| Formula | Symmetry | Case | Theory | Result |
|---|---|---|---|---|
| monoclinic Nb2TiMo | C2/m | - | PBEsol | volume 16.5 Å³ per atom |
| tetragonal CuAgZnSiSe4 | I-4 | - | HSE06 | lattice constant a 5.602 Å; lattice constant c 11.70 Å; density 5.255 g/cm³; mean distance to the nearest neighbour 2.383 Å |
| rhombohedral RbAgF2 | R-3m | - | BEEF-vdW | elastic Debye temperature 108.2 K |
| K2TiBr4Cl2 | I4/mmm | - | optB88-vdW | computed smallest direct gap 1.350 eV |
| orthorhombic V2Pd | Fmmm | - | PBEsol | volume 13.5 Å³ per atom |
| rhombohedral ordered Mg0.8Zn0.2Se | R3m | - | PBEsol | mean electron effective mass 0.16 electron masses |
| Cu6InSn | Fm-3m | on the lattice of Ag6InSn | r2SCAN | mean distance to the nearest neighbour 2.974 Å; mean distance from the Cu site to its 12 nearest neighbours 2.974 Å |
| cubic ZrAgAu4 | F-43m | - | r2SCAN | volume 18.7 Å³ per atom |